First-principles data

Compound & Theory & Remark & Metal gate effective work function [eV] \\
\hline
crystalline Nb3ScC4 on amorphous HfO2 with 2 O/nm² between them & r2SCAN & a learned potential made the glass; this method failed its lab check & 3.651 \\
Al$_{2}$O$_{3}$ with a largely disordered CaW overlayer, with 7 O/nm² at the interface & r2SCAN & a learned potential made the glass; this method failed its lab check & 3.297 \\
HfO$_{2}$ with a crystalline MoTc overlayer & r2SCAN & a learned potential made the glass; this method failed its lab check & 4.040 \\
ZrO$_{2}$ with an AgGa overlayer & r2SCAN & a learned potential made the glass; this method failed a lab check: effective work function on HfO₂ & 3.972 \\
largely disordered Pt3Sr on amorphous Al2O3 with 7 O/nm² between them & r2SCAN & a learned potential made the glass; this method failed its lab check & 4.987 \\
Al$_{2}$O$_{3}$ with a crystalline NbYN$_{2}$ overlayer, with 7 O/nm² at the interface & r2SCAN & a learned potential made the glass; this method failed its lab check & 5.062 \\
Al$_{2}$O$_{3}$ with a largely disordered RuSc overlayer, with 4.5 O/nm² at the interface & r2SCAN & a learned potential made the glass; this method failed its lab check & 3.400 \\
HfO$_{2}$ with a crystalline HfTiC$_{2}$ overlayer, with 7 O/nm² at the interface & r2SCAN & a learned potential made the glass; this method failed its lab check & 3.723 \\
AlNi on amorphous ZrO2 & r2SCAN & a learned potential made the glass; this method failed a lab check: effective work function on HfO₂ & 3.889 \\
ZrO$_{2}$ with a Mo$_{3}$Au overlayer & r2SCAN & a learned potential made the glass; this method failed a lab check: effective work function on HfO₂ & 4.232 \\
ZrO$_{2}$ with a Be$_{3}$Os overlayer & r2SCAN & a learned potential made the glass; this method failed a lab check: effective work function on HfO₂ & 3.750 \\
Al$_{2}$O$_{3}$ with a crystalline Zr$_{3}$MoN$_{4}$ overlayer & r2SCAN & a learned potential made the glass; this method failed its lab check & 3.020 \\
ZrO$_{2}$ with a crystalline MoW overlayer, with 2 O/nm² at the interface & r2SCAN & a learned potential made the glass; this method failed its lab check & 4.058 \\
ZrO$_{2}$ with a crystalline Ti$_{3}$Nb overlayer, with 7 O/nm² at the interface & r2SCAN & a learned potential made the glass; this method failed its lab check & 3.685 \\
crystalline VWC2 on amorphous Al2O3 with 7 O/nm² between them & r2SCAN & a learned potential made the glass; this method failed its lab check & 4.830 \\
crystalline Zr3TaN4 on amorphous HfO2 with 4.5 O/nm² between them & r2SCAN & a learned potential made the glass; this method failed its lab check & 4.302 \\
crystalline MoRe on amorphous ZrO2 with 7 O/nm² between them & r2SCAN & a learned potential made the glass; this method failed its lab check & 4.433 \\
ZrO$_{2}$ with a CaIn overlayer & r2SCAN & a learned potential made the glass; this method failed a lab check: effective work function on HfO₂ & 3.557 \\
largely disordered LuOs on amorphous HfO2 with 4.5 O/nm² between them & r2SCAN & a learned potential made the glass; this method failed its lab check & 3.562 \\
Al$_{2}$O$_{3}$ with a crystalline Ta$_{3}$Ir overlayer, with 2 O/nm² at the interface & r2SCAN & a learned potential made the glass; this method failed its lab check & 4.164 \\
ZrO$_{2}$ with a largely disordered Cd$_{3}$Hf overlayer, with 4.5 O/nm² at the interface & r2SCAN & a learned potential made the glass; this method failed its lab check & 3.818 \\
Al$_{2}$O$_{3}$ with a V$_{3}$Ta overlayer & r2SCAN & a learned potential made the glass; this method failed a lab check: effective work function on HfO₂ & 3.794 \\
Al$_{2}$O$_{3}$ with a crystalline NiPt overlayer & r2SCAN & a learned potential made the glass; this method failed its lab check & 5.275 \\
HfO$_{2}$ with a crystalline Mo$_{3}$Nb overlayer, with 7 O/nm² at the interface & r2SCAN & a learned potential made the glass; this method failed its lab check & 4.400 \\